According to DFT (r2SCAN), the (110) Y2Sc3N5 surface (I4/mmm) (7.0 Å thick film) has an E_vac − E_VBM of 3.31 eV. At the LAK level, the (110) surface of zinc-blende CdSe (F-43m) (8.8 Å film) shows an E_vac − E_VBM of 6.10 eV. In the lab, CdSe (phase not stated) shows an ionisation energy of 6.62 eV (single crystal, (110) face, 1x1 surface). According to HSE06@PBE, the (11-20) InAlSb2 surface (R3m) (11.1 Å thick film) has an E_vac − E_VBM of 4.95 eV. At the DFT-PBE level, the (010) CuTe2Br surface (P21/c) (4.8 Å thick film) shows an E_vac − E_VBM of 5.44 eV. At the PW91 level, the (010) surface of RbKCu2O4 (Amm2) (11.7 Å film) shows an E_vac − E_VBM of 3.56 eV. According to DFT-PBEsol, the (100) GeSiO4 surface (P-421m) (6.5 Å thick film) has an E_vac − E_VBM of 8.55 eV. At the DFT-PBE level, the (100) Zn5S2Se2Te surface (I-4m2) (6.1 Å thick film) shows an E_vac − E_VBM of 5.20 eV. At the rVV10 level, an ultrathin sheet of brucite (H2MgO2) (1L) shows an E_vac − E_VBM of 4.68 eV. According to revPBE, the (001) GeSiN2O surface (P21) (14.4 Å thick film) has an E_vac − E_VBM of 6.18 eV. According to vdW-DF2, the (11-20) Al3As2Sb surface (P3m1) (10.3 Å thick film) has an E_vac − E_VBM of 5.12 eV. According to PW91, the (110) ZrSiO4 surface (F-43m) (11.7 Å thick film) has an E_vac − E_VBM of 5.58 eV. According to DFT-PBE, an ultrathin sheet of NaNbCl6 (P21/c) (1L) has an E_vac − E_VBM of 7.64 eV. According to WC, the (001) ZnSeO4 surface (P2/c) (7.2 Å thick film) (remark: doubtful: the cells may differ in a second way, such as a distortion that only some of them made, so their differences needn't come from the stated change) has an E_vac − E_VBM of 8.02 eV. At the DFT-PBE level, an ultrathin sheet of Ge4TeSe3 shows an E_vac − E_VBM of 4.42 eV. According to hybrid DFT (HSE06), the (001) cubic SnTe surface (9.4 Å thick film) has an E_vac − E_VBM of 4.19 eV. At the DFT (r2SCAN) level, the (10-10) Cu2InAlO4 surface (P-3m1) (10.6 Å thick film) shows an E_vac − E_VBM of 4.86 eV. At the DFT (r2SCAN) level, the (010) surface of LaTaO4 (C2/c) (11.4 Å film) shows an E_vac − E_VBM of 7.13 eV. At the WC level, the (110) NaCl-type SrTe surface (4.8 Å thick film) shows an E_vac − E_VBM of 4.40 eV. According to HSE06@PBE, the (110) Cs2SnBr2I4 surface (Imm2) (13.2 Å thick film) has an E_vac − E_VBM of 6.29 eV. According to PBE+D3(BJ), an ultrathin sheet of WSSe (P3m1) (2-layer-thick film) (remark: doubtful) has an E_vac − E_VBM of 5.65 eV. According to HSE06@PBE, the (11-20) Cd2ZnTe3 surface (P3m1) (6.8 Å thick film) has an E_vac − E_VBM of 5.75 eV. According to PBE+D3, the (11-20) MgZnO2 surface (P3m1) (4.9 Å thick film) has an E_vac − E_VBM of 5.60 eV. According to PBE+D3(BJ), a sheet of YScCl6 (R3) (2 layers) (remark: doubtful: the reference from which the result counts may be unsound) has an E_vac − E_VBM of 8.22 eV. According to hybrid DFT (HSE06), a sheet of r-BN (R3m) (2 layers) (remark: doubtful) has an E_vac − E_VBM of 6.56 eV.